DFT results

[HSE06 hybrid DFT] β-Ga2O3 (C2/m), Na on Ga's site, on the 4i site with 6 O neighbours at a mean 1.99 Å (remark: this charge state isn't settled): distance between Na and its nearest neighbor O in the +3 charge state = 2.17 Å, distance of the Na atom from the lattice site, charge +3 = 0.95 Å